Computed values

compound & symmetry & system & theory & result \\
\hline
BaGaN & P4/nmm & - & HSE06 hybrid DFT & calculated energy gap 0.00 eV \\
WAlO$_4$ & Cmmm & - & DFT (PBEsol) & heat of formation -2.54 eV/atom \\
Cd2Hg3Te5 & I-4m2 & - & DFT (PBEsol) & single-crystal elastic constant C44 20.12 GPa; VRH Poisson's ratio 0.348; longitudinal sound speed in the polycrystalline material 2.921 km/s; v$_t$ (polycrystal) 1.408 km/s; elastic Debye temperature θ$_D$ 145.0 K \\
PtNi$_3$ & R-3m & +3% shear strain between [1-100] and [0001] & r2SCAN meta-GGA & lowest zone-center optical phonon frequency (negative if imaginary) 77.21 cm⁻¹ \\